Simulation summary

With r2SCAN ΔSCF, we obtain for a Ta atom (bonded to 6 N at 2.12 to 2.41 Å; 2.0 Å into the electrode from the electrode's outer plane) in a stack of amorphous HfO₂ sandwiched between TaN(001) electrodes (remark: atoms' shifts narrowly missed their lab check; one small model of the interface) a difference of the Ta 4f binding energy from that of gaseous TaF5 (the solid's counted from the Fermi level, and the gas's from the vacuum level) of -12.08 eV and a core-level Ta 4f binding-energy shift (relative to the mean line inside the electrode) of -0.32 eV.